First-principles data

| crystal | symmetry | system | functional | remark | result |
|---|---|---|---|---|---|
| INT1 on the aqueous pathway for OH⁻ scission of the Si–Si bond of the silicon model cluster SiH(SiH3)2–SiH3 | - | 1 further explicit water, etchant at 1 mol/L, associative path; at this point: adduct | B3LYP-D4/C-PCM | - | Si-Si bond distance (bond to the leaving group) 2.333 Å; Si–O distance to the incoming group 1.781 Å; entering group–reaction centre–leaving group bond angle 103 deg |
| amorphous indium-zinc oxide (5:1 In:Zn) | - | O atom (bonded to 3 In and 1 Zn; 2.85 Å from the defect) at an O vacancy holding one H (charge -1; as H on metal; the missing O was bonded to 4 In; nearest metals In at 1.9 Å, In at 2.0 Å, In at 2.3 Å, In at 2.9 Å and Zn at 3.7 Å) | DFT (r2SCAN) | such values missed their lab check; a learned potential made the glass; it may ionize in a larger cell; metals trap two of the electrons, and in HSE06 such forms are almost never as stable as charge +1 | electric quadrupole coupling constant C_Q of the O-17 nucleus 4.59 MHz; electric-field-gradient (EFG) asymmetry η 0.20 |
| (110) face of Si with one Si–H bond per top-layer atom | - | ordered monolayer of the alkyne C14H26 (Si-H* + R-C≡CH → Si-CH=CHR*, R = dodecyl), 4.79 molecules per nm², 2 per cell | BEEF-vdW on rev-vdW-DF2 geometries | this kind of calculation missed its lab check; such changes were mostly too negative | work function shift ΔΦ on coating (vacuum-level step, excluding band bending) -1.04 eV |
| amorphous indium-gallium oxide (3:1 In:Ga) | - | O atom (bonded to 3 In; 3.63 Å from the defect) at an O vacancy holding two H (charge +2; as one H on metal and a hydroxyl; the missing O was bonded to 3 In and 1 Ga; nearest metals In at 2.1 Å, Ga at 2.2 Å, In at 2.2 Å, In at 2.5 Å and In at 3.4 Å) | LAK on r2SCAN geometries | such values missed their lab check; a learned potential made the glass | electric quadrupole coupling constant C_Q of the O-17 nucleus 4.01 MHz |
| wurtzite AlN | P63mc, hexagonal | Mg_Al–H_i center, charge 0, Cs symmetry, atom: the defect's H, with 1 N as neighbours | DFT (r2SCAN) | - | H···A distance (A = nearest acceptor faced by N–H, here N) 2.17 Å; N···N separation in the N–H···N contact with the nearest acceptor that the bond faces 2.9 Å; N–H···N bond angle for the closest acceptor that N–H points towards 126 deg |
| C | P63/mmc | graphitic structure, in shear on (10-10) along [-12-10], other stresses relaxed | r2SCAN+rVV10 | past the first instability in r2SCAN+rVV10 | gap between the layers (at 21% shear strain) 3.299 Å; gap between the layers (at 24.5% shear strain) 3.277 Å; gap between the layers (at 25.4% shear strain) 3.280 Å; gap between the layers (at 26.2% shear strain) 3.262 Å; gap between the layers (at 28% shear strain) 3.250 Å; gap between the layers (at 31.5% shear strain) 3.193 Å |
| H2* → 2 H* on acac-precovered Mo(110) (2.3 acac/nm²) | - | 1.75 nm² cell, acac: acetylacetonate | optB88-vdW//rev-vdW-DF2 | the same calculation in rev-vdW-DF2 missed its lab check on clean surfaces' barriers; the layer has a lower arrangement that the search missed; the top lies below the separated reactants or products | activation energy from the adsorbed reactant -0.03 eV; reverse barrier referenced to the products adsorbed separately 0.77 eV; transition-state energy relative to the gas-phase reactant -0.26 eV |
| reaction iPr-amd* → CH3CH(CH2)NC(CH3)NCH(CH3)CH3* + H* on Ni/Si-terminated NiSi(010) (axes b < a < c) | - | iPr-amd: N,N'-diisopropylacetamidinate | rev-vdW-DF2 | - | breaking C-H bond distance at the TS 1.67 Å; modulus of the imaginary harmonic frequency of the transition structure on a rigid slab 893 cm-1; q_Bader(ads) at the TS -1.07 e; change in forward activation energy on including zero-point energy -0.15 eV |